First-principles data

La6GeAs3S2 (space group C2/m) was studied in r2SCAN+rVV10, where its average interband dielectric loss factor ε″ over the 800–2500 nm band equals 7.5.
Within r2SCAN+rVV10 shifted to the HSE06 gap, 3R-molybdenum sulfide selenide (space group R3m) is found to have a long-wavelength index of refraction of 3.56, a high-frequency dielectric constant of 12.7, a refractive index n (λ = 589 nm) of 4.48, a Δn (long-wavelength limit) of 0.771, an optical birefringence at 589 nm of 1.639 and a lowest photon energy with direct absorption coefficient α_dir ≥ 1 μm⁻¹ of 2.02 eV.
Mg₂Ni₆N (space group Fm3̄m) was studied in DFT-r2SCAN, where its ε_2^inter(3 eV) equals 12 and its ε_2^inter(5 eV) equals 6.8.
Ba4AgF10 (space group R-3m) was studied in DFT-r2SCAN, where its distance to the convex hull equals 55 meV atom⁻¹, its atomization energy per atom equals 4.88 eV per atom and its mass density equals 5.08 g/cc.
Sc₄RuPt₃ (space group P4/mmm) was studied in DFT-r2SCAN, where its L* equals 74, its CIELAB red-green coordinate a* equals 8, its yellowness (b*) equals 15 and its metric chroma C*_ab equals 17.
Ba₂Pd₂Bi (space group Immm) was studied in r2SCAN+rVV10, where its volume-normalized absorption cross section of a small nanosphere in water (400–700 nm) equals 17 μm²/μm³ and its volume-normalized absorption cross section of a small nanosphere in water (700–1350 nm) equals 8.2 μm²/μm³.
Rb₃Pd₂O₄ (space group Cmcm) was studied in DFT-HSE06, where its calculated band-gap energy equals 0.6 eV.
Within DFT-r2SCAN, Mn₂NiPt₉ (space group P4/mmm) is found to have a Fermi-level density of states g(E_F) in the presence of SOC of 0.93 per eV per atom and an E_coh with spin-orbit coupling of 5.13 eV per atom.
Y₅Ru₃ (space group C2/m) was studied in DFT-r2SCAN, where its plasma frequency ω_p equals 2.03 eV, its root-mean-square Fermi velocity equals 2.51 ×10⁵ m/s, its product of resistivity and mean free path equals 33.1 ×10⁻¹⁶ Ω m², its plasma frequency along the direction where it is lowest equals 1.56 eV, its maximum plasma energy ħω_p equals 2.42 eV and its best-axis ρλ equals 23.7 ×10⁻¹⁶ Ω m².
Ta₃NbFe₈ (space group R3m) was studied in DFT-r2SCAN, where its plasma frequency ω_p equals 3.75 eV, its root-mean-square Fermi velocity equals 2.70 ×10⁵ m/s, its product of resistivity and mean free path equals 10.6 ×10⁻¹⁶ Ω m², its plasma frequency along the direction where it is lowest equals 3.63 eV, its maximum plasma energy ħω_p equals 3.80 eV and its best-axis ρλ equals 10.2 ×10⁻¹⁶ Ω m².
Y₂Fe₃Co (space group R3̄m) was studied in DFT-r2SCAN, where its ε_2^inter(0.5 eV) equals 41, its ε_2^inter(0.75 eV) equals 38, its ε_2^inter(1 eV) equals 42, its ε_2^inter(1.25 eV) equals 43, its ε_2^inter(1.5 eV) equals 33 and its ε_2^inter(2 eV) equals 21.
Within DFT-r2SCAN, Ba2In3Ga (space group Cm) is found to have a closest In–Ga contact distance of 2.86 Å and a closest Ba–In contact distance of 3.48 Å.